According to SevenNet-l3i5 (machine-learned potential), the (010) surface of In2Ga2As3Sb [Cm] (10.6 Å film) has a surface energy of 0.36 J/m².
According to PET-OMat-S (machine-learned potential), the B19′ NiTi (001) surface (film 13.9 angstroms in thickness) has a surface energy of 1.63 J/m².